Calculated properties

## RhPt2B (rhodium platinum boride) (space group Pmmn), (100) slab, film 4.2 angstroms in thickness
SG4 results
remark: doubtful: it includes the strain energy of another functional's geometry
surface formation energy: 2.57 J m-2

## NiTeS2 (space group R-3m), (11-20) surface, 5.1 Å film
MACE-MPA-0 (machine-learned potential) results
surface formation energy: 0.36 J m-2

## intermetallic Ta2NbMo3(110) (space group P4/mmm), film 6.8 angstroms in thickness
r2SCAN meta-GGA results
surface formation energy: 2.94 J m-2

## Ta5Fe (space group P4/mmm), (110) surface, 9.0 Å film
BEEF-vdW results
remark: doubtful: it includes the strain energy of another functional's geometry
surface formation energy: 2.61 J m-2

## HfTaNb2C4 (hafnium tantalum niobium carbide) (space group R3m), (11-20) slab, film 6.3 angstroms in thickness
DFT (PBEsol) results
surface formation energy: 3.58 J m-2

## As1 N1 Sr2 Zn1(100) (space group P2_1/m), film 13.0 angstroms in thickness
PET-OMAD-S (machine-learned potential) results
surface formation energy: 0.56 J m-2

## Ta3MoAs3P (space group Cm), (010) surface, 8.4 Å film
r2SCAN meta-GGA results
surface formation energy: 2.42 J m-2

## intermetallic Ir8Pt(101) (space group I4/mmm), film 3.5 angstroms in thickness
HSE06 hybrid DFT results
remark: doubtful: it includes the strain energy of another functional's geometry
surface formation energy: 2.90 J m-2

## SrNi2Si (strontium nickel silicide) (space group Pmmn), (100) slab, film 4.0 angstroms in thickness
DFT-LDA results
remark: doubtful: it includes the strain energy of another functional's geometry
surface formation energy: 1.47 J m-2

## intermetallic AuZn5(010) (space group P2_1/m), film 12.0 angstroms in thickness
r2SCAN meta-GGA results
surface formation energy: 1.05 J m-2

## K2AuCoO4 (potassium gold cobalt oxide) (space group Amm2), (010) slab, film 4.4 angstroms in thickness
r2SCAN meta-GGA results
surface formation energy: 0.21 J m-2

## Sb1 Sc2 Se1(001) (space group Pnma), film 6.7 angstroms in thickness
optB88-vdW results
remark: doubtful: it includes the strain energy of another functional's geometry
surface formation energy: 1.38 J m-2

## Ti2AgAl3 (space group P3m1), (11-20) surface, 8.7 Å film
rMS-RPBEl results
remark: doubtful: it includes the strain energy of another functional's geometry
surface formation energy: 1.39 J m-2

## AuTlS2 (space group P4/mbm), (100) surface, 11.1 Å film
vdW-DF3-opt2 results
surface formation energy: 0.30 J m-2

## intermetallic IrRh3(100) (space group I4/mmm), film 3.8 angstroms in thickness
MS-B86bl results
remark: doubtful: it includes the strain energy of another functional's geometry
surface formation energy: 2.74 J m-2

## intermetallic Sc4RhPd2Ag(10-10) (space group R-3m), film 5.3 angstroms in thickness
HSE06 hybrid DFT results
remark: doubtful: it includes the strain energy of another functional's geometry
surface formation energy: 1.41 J m-2

## Ba1 Se2 Te1(001) (space group C2/c), film 3.6 angstroms in thickness
HSE06 hybrid DFT results
remark: doubtful: it includes the strain energy of another functional's geometry
surface formation energy: 0.17 J m-2

## Pb2 Se1 Te1(100) (space group I4_1/amd), film 12.6 angstroms in thickness
HSE06 hybrid DFT results
surface formation energy: 0.09 J m-2

## TaWN (space group P31m), (10-10) surface, 18.0 Å film
DFT (PBEsol) results
surface formation energy: 2.82 J m-2

## intermetallic YPd3Au4(100) (space group I4/mmm), film 6.1 angstroms in thickness
r2SCAN meta-GGA results
surface formation energy: 1.23 J m-2

## Hf3Zr6N (space group Cmc21), (010) surface, 8.4 Å film
DFT-LDA results
remark: doubtful: it includes the strain energy of another functional's geometry
surface formation energy: 1.92 J m-2

## AgSbS (space group Pnma), (100) surface, 12.3 Å film
PET-MAD-S 1.6 (machine-learned potential) results
surface formation energy: 0.24 J m-2

## intermetallic Y3ZnGa2(10-10) (space group P-3m1), film 8.6 angstroms in thickness
DFT (PBEsol) results
surface formation energy: 1.28 J m-2

## BaCuO2 (space group P3121), (10-10) surface, 16.3 Å film
MACE-MPA-0 (machine-learned potential) results
surface formation energy: 0.70 J m-2